Simulation summary

MEAM (force field) predicts that B19 VPt [Pmma] (+1.6% uniaxial strain along [010]) has a lowest optical phonon at the zone centre (negative if imaginary) of 81.27 cm⁻¹. HSE predicts that ScAsS3Se [P1] has a computed smallest direct gap of 1.872 eV. r²SCAN predicts that TaFe2Rh [I4/mmm] has a lowest optical phonon at the zone centre (negative if imaginary) of 124.0 cm⁻¹. GGA-PBEsol predicts that TaRuIrAl [Pmmm] has a Poisson's ratio (Hill average) of 0.324, a longitudinal speed of sound in a polycrystal of 5.292 km/s, a transverse speed of sound in a polycrystal of 2.698 km/s and an elastic Debye temperature of 367.9 K. SCAN gives ReSSe [P-3m1] a density of states within about 0.2 eV of the Fermi level of 0.597 states/eV per atom. r²SCAN+D3(BJ)-ATM gives YNbO4 [P2/c] a static dielectric constant of 16.4. r²SCAN+D3(BJ) predicts that MgAg2TiS4 [I-42m] has a volume of 22.3 Å³/atom. WC gives CsYSnCl6 [P312] (-2.25% biaxial strain in the (0001) plane) a computed band gap of 3.92 eV. r²SCAN-L predicts that NbWSiC3 [P3m1] has a density of states within about 0.2 eV of the Fermi level of 0.435 states/eV per atom. DFT-LDA predicts that HfNbCr4 [F-43m] (under biaxial strain of -1.5% in the (110) plane) has a density of states within about 0.2 eV of the Fermi level of 0.676 states/eV per atom. r²SCAN gives VRu2Hg [Fm-3m] (at 10 GPa) (remark: without LO-TO splitting) a highest zone-center phonon of 219 cm-1. GGA-PBEsol predicts that c-Zr3N4 (remark: without LO-TO splitting) has a highest zone-center phonon of 651 cm-1. optB88-vdW predicts that Hf2RuPd [Fm-3m] (remark: without LO-TO splitting) has a highest zone-center phonon of 150 cm-1. r²SCAN predicts that Si2CGe [I-42d] (under biaxial strain of -0.75% in the (001) plane) has a lattice constant a of 4.934 Å, a lattice constant c of 9.697 Å, a density of 3.962 g/cm³, a mean distance to the nearest neighbour of 2.043 Å, a shortest distance from Ge to its first shell of neighbours of 2.343 Å and a longest distance from Ge to its first shell of neighbours of 2.343 Å. GGA-PBEsol gives Ti2MoCu [Fm-3m] a lowest optical phonon at the zone centre (negative if imaginary) of 185.2 cm⁻¹, an electron-phonon coupling constant λ of 0.335 and an electrons' mean free path at 300 K of 5.522 nm. r²SCAN predicts that BaBiO2I [I4mm] has a hole mass (harmonic mean over directions) of 1.815 m_e.